Computed values

crystal  symmetry  case  method  result
niobium carbide (NbC)  P6₃/mmc, No. 194  neutral carbon vacancy (site 1 of 2), 48-atom simulation cell  r2SCAN+SOC  DOS within ~0.4 eV of E_F 0.387 states/eV per atom
RhCo4Ga5  P4/mmm  (110) surface, 8.2 Å film  PBEsol  DOS within ~0.2 eV of E_F 0.704 states/eV per atom; spin polarization ratio near the Fermi energy -2.97 %; maximum local spin moment 0.122 Bohr magnetons
V₂MoO₆ (001) surface  P4₂/mnm, No. 136  16.5 Å slab  r2SCAN  average nearest-neighbor distance ⟨d_NN⟩ 1.903 Å; film thickness t from the outermost nuclear positions 15.81 Å; shortest interatomic contact 1.793 Å
Zr2V3Pt  P63/mmc  (10-10) surface, 8.8 Å film  PBEsol  electron work function 3.73 eV